PBEsol gives T1-phase NbNaO3 (Cmcm, orthorhombic) (-3% biaxial strain in the (001) plane) a strain energy of 19.89 meV/atom and a mean in-plane stress (negative in compression) of -9.118 GPa.
MACE-MPA-0 (machine-learned potential) predicts that wurtzite SiGe (P6_3mc, hexagonal) (+3.6% biaxial strain in the (0001) plane) has a strain energy of 28.26 meV/atom and a mean in-plane stress (negative in compression) of 5.327 GPa.